amorphous InGaZnO4 of low density (5.53 g/cm³), O atom (of a hydroxyl; neighbours Ga at 1.89 Å (which has 4 O), In at 2.16 Å (6 O); H at 1.010 Å; 1.01 Å from the defect) at interstitial H (charge -1; as a hydroxyl; nearest metals Ga at 2.3 Å, Zn at 2.6 Å, In at 2.8 Å, In at 2.8 Å and Zn at 2.9 Å); HSE06 on r²SCAN geometries (remark: such values missed their lab check; a learned potential made the glass; it may ionize in a larger cell; metals trap two of the electrons, and in HSE06 such forms are almost never as stable as charge +1; includes a lasting rearrangement of the glass); ¹⁷O QCC (C_Q) 6.26 MHz; electric-field-gradient (EFG) asymmetry η 0.35